{"formula": "tetragonal La2CoIrN", "sg": "P4/mmm, No. 123", "xc": "r2SCAN meta-GGA", "nearest neighbours (Co–N) [Å]": 1.83, "nearest neighbours (La–N) [Å]": 2.57, "nearest neighbours (La–Ir) [Å]": 3.16}
{"formula": "MnPuCl6", "sg": "C2/m", "xc": "r²SCAN+U+rVV10", "nearest neighbours (Mn–Cl) [Å]": 2.51, "nearest neighbours (Pu–Cl) [Å]": 2.58}
{"formula": "Ba3Pt2InO9", "sg": "P63/mmc", "xc": "r2SCAN meta-GGA", "nearest neighbours (Pt–O) [Å]": 1.98, "nearest neighbours (In–O) [Å]": 2.11, "nearest neighbours (Ba–O) [Å]": 2.92}
{"formula": "tetragonal SrCu4Al4", "sg": "I4/m, No. 87", "xc": "r2SCAN meta-GGA", "nearest neighbours (Cu–Al) [Å]": 2.41, "nearest neighbours (Sr–Cu) [Å]": 3.19}
{"formula": "orthorhombic Sr3Pd2Cu3", "sg": "Cmcm, No. 63", "xc": "r2SCAN meta-GGA", "nearest neighbours (Cu–Cu) [Å]": 2.39, "nearest neighbours (Pd–Cu) [Å]": 2.53, "nearest neighbours (Sr–Cu) [Å]": 3.13, "nearest neighbours (Sr–Pd) [Å]": 3.16}
{"formula": "CaIr4Si2", "sg": "P42/mnm", "xc": "r2SCAN meta-GGA", "nearest neighbours (Ir–Si) [Å]": 2.44, "nearest neighbours (Ca–Si) [Å]": 2.92}
{"formula": "trigonal Rh7IrPt4", "sg": "P-3m1, No. 164", "xc": "r2SCAN meta-GGA", "nearest neighbours (Rh–Rh) [Å]": 2.65, "nearest neighbours (Rh–Ir) [Å]": 2.67, "nearest neighbours (Pt–Pt) [Å]": 2.72}
{"formula": "monoclinic MnRhSe4", "sg": "P2/m, No. 10", "xc": "r²SCAN+rVV10", "nearest neighbours (Mn–Se) [Å]": 2.48, "nearest neighbours (Rh–Se) [Å]": 2.48}
{"formula": "Cu5ZnSi", "sg": "Cmcm", "xc": "r2SCAN meta-GGA", "nearest neighbours (Cu–Si) [Å]": 2.36, "nearest neighbours (Cu–Zn) [Å]": 2.36}
{"formula": "monoclinic TaV2Te6", "sg": "C2/m, No. 12", "xc": "r²SCAN+rVV10", "nearest neighbours (V–Te) [Å]": 2.69, "nearest neighbours (Ta–Te) [Å]": 2.78}
{"formula": "orthorhombic CsK2PtO2", "sg": "Pnnm, No. 58", "xc": "r²SCAN+rVV10", "nearest neighbours (Pt–O) [Å]": 1.93, "nearest neighbours (K–O) [Å]": 2.53, "nearest neighbours (Cs–O) [Å]": 3.16}
{"formula": "orthorhombic CaZrO3 (calcium zirconate)", "sg": "Cmcm, No. 63", "xc": "r2SCAN meta-GGA", "nearest neighbours (Zr–O) [Å]": 2.09, "nearest neighbours (Ca–O) [Å]": 2.29}